DFT results

Tl2HfCl4Br2 [C2/m] by DFT-r2SCAN -> ΔH_f -1.69 eV/atom
Mn2WNb [Fm-3m] by DFT-PBEsol -> volume per atom 13.4 Å³/atom
Pb4Cd2O4BrCl3 [P1], +1.5% biaxial strain in the (010) plane by DFT-HSE06 -> calculated bandgap 3.24 eV
URuGa [P-62m], +1.5% uniaxial strain along [0001] by PET-OMat-S (machine-learned potential) -> ΔE vs. the undeformed cell 1.578 meV atom⁻¹, uniaxial stress (tension positive) 1.891 GPa
MoTaCN [P3m1] by r2SCAN-L -> density of electronic states g(E) within roughly 0.2 eV on either side of the Fermi level 0.277 states/eV per atom
SrLa2ZrO6 [R-3] by SevenNet-l3i5 (machine-learned potential) -> elastic constant C44 42.96 GPa, Poisson's ratio ν_H in the Hill approximation 0.272, longitudinal wave velocity of the polycrystalline aggregate 5.324 km s⁻¹, v_t (polycrystal) 2.979 km s⁻¹, Debye temperature from elastic constants 387.5 K
NbTaLu2O8 [P2] by DFT-r2SCAN -> volume per atom 11.9 Å³/atom
Fe3Ni [Cmmm] by DFT-PBEsol -> length of lattice vector a 2.853 Å, unit cell dimension b 3.892 Å, length of lattice vector c 7.831 Å, theoretical density 8.640 g cm⁻³, mean NN distance 2.409 Å
AgCaTeF [P4/nmm], +1% strain along the [001] axis, no transverse cell relaxation by DFT-PBEsol -> ΔE vs. the undeformed cell 0.346 meV atom⁻¹, uniaxial stress (tension positive) 0.752 GPa
C5H10N10O2 [P-1], at 2 GPa by HSE06+D3 -> calculated E_g (direct) 4.594 eV
NiPdPtFe [I-4m2] by EAM (force field) -> volume per atom 12.9 Å³/atom
NbMg3O4 [Cmmm] by DFT-r2SCAN (remark: doubtful: the cells may be in different spin or electronic states, so their differences needn't come from the stated change) -> bulk modulus B_0 186 GPa
zinc-blende ZnSe, starting from the R3m structure by PET-MAD-S 1.6 (machine-learned potential) -> ΔH_f -0.87 eV/atom; vs lab value: formation enthalpy = -163 kJ/mol
Ga4In3P6As [R3m] by DFT-HSE06 -> ΔH_f -0.39 eV/atom
NbBiO4 [I4_1/a] by DFT-HSE06 -> theoretical density 7.587 g cm⁻³, mean NN distance 1.955 Å, length of lattice vector a 5.311 Å, length of lattice vector c 11.35 Å, mean bond length between the Nb site and its 4 nearest neighbours 1.859 Å; vs lab value: NbBiO4 (phase not stated): density = 7.297 g/cm³ (from XRD lattice parameters)
HgSr2Ge [P4/mmm], P4/mmm ordering, 67% unlike pairs by DFT-PBEsol (remark: doubtful) -> R at 589 nm 54.04 %, RI at 589 nm 1.980, imaginary refractive index (589 nm) 2.890, imaginary refractive index (193 nm) 1.455
AuAg4CuSn4 [Pm], +2% biaxial strain in the (001) plane by DFT-PBEsol (remark: doubtful) -> density of electronic states g(E) within roughly 0.2 eV on either side of the Fermi level 0.321 states/eV per atom
AlNiCo2 [P4/mmm] by DFT-PBEsol -> volume per atom 11.0 Å³/atom
Hf7P3 [P6_3mc] by PET-OMat-S (machine-learned potential) -> volume per atom 18.7 Å³/atom
AuPTe [Cm], uniaxially strained by -1.2% along [010] by DFT-r2SCAN (remark: doubtful: it relaxed to a cell whose proportions differ from the given one's by over 8%) -> density of electronic states g(E) within roughly 0.2 eV on either side of the Fermi level 0.233 states/eV per atom, ⟨v_F⟩ 6.418 10⁵ m/s, ΔE vs. the undeformed cell 1.244 meV atom⁻¹, uniaxial stress (tension positive) -1.350 GPa
ZnRh2Nb [Fm-3m] by vdW-DF2 -> ΔH_f -0.45 eV/atom
Pd8CeLa3Cd4 [R-3m] by PET-OMat-S (machine-learned potential) -> elastic constant C44 23.44 GPa, Poisson's ratio ν_H in the Hill approximation 0.332, longitudinal wave velocity of the polycrystalline aggregate 3.393 km s⁻¹, v_t (polycrystal) 1.703 km s⁻¹, Debye temperature from elastic constants 202.4 K
Bi5InHg2 [Cm] by DFT-HSE06 -> calculated bandgap 0.00 eV
scheelite-type WCaO4, +3% strain along the [001] axis, no transverse cell relaxation by MACE-MPA-0 (machine-learned potential) -> ΔE vs. the undeformed cell 3.993 meV atom⁻¹, uniaxial stress (tension positive) 3.121 GPa
ordered Mg0.25Zn0.75Ni [P4/mmm] by DFT-HSE06 -> ΔH_f -0.24 eV/atom
Hf2Co [I4/mcm] by DFT (LDA) -> calculated bandgap 0.00 eV; vs lab value: Hf2Co (E9_3, Fd-3m): band gap = 0 eV (a metal, no gap)
Co2C [Pbcn] by r2SCAN+rVV10 -> density of electronic states g(E) within roughly 0.4 eV on either side of the Fermi level 1.058 states/eV per atom
Co4IrTa [F-43m], ε_biax = +1.5% in the (001) plane by DFT-r2SCAN (remark: doubtful) -> atomic orbital magnetic moment (most magnetic element) 0.067 Bohr magnetons, ΔE vs. the undeformed cell 5.825 meV atom⁻¹, avg. in-plane stress (+ = tension) 5.290 GPa
ordered Sc2Te0.5Se2.5 [C2], uniaxially strained by +1.2% along [100] by DFT-HSE06 -> calculated E_g (direct) 1.877 eV, direction-averaged hole mass m_h (harmonic mean) 0.364 m₀, ΔE vs. the undeformed cell 0.787 meV atom⁻¹, uniaxial stress (tension positive) 0.872 GPa
HfLu2N2S2 [I4/mmm] by MACE-MPA-0 (machine-learned potential) -> elastic constant C11 281.3 GPa, elastic constant C12 85.56 GPa, elastic constant C13 52.95 GPa, elastic constant C33 278.8 GPa, elastic constant C44 -127.0 GPa
TaAl2 [P6422], on the lattice of TaRu2 by DFT-PBEsol -> density of electronic states g(E) within roughly 0.2 eV on either side of the Fermi level 0.677 states/eV per atom
Lu2S3 [Pnma] by rev-vdW-DF2 -> volume per atom 20.0 Å³/atom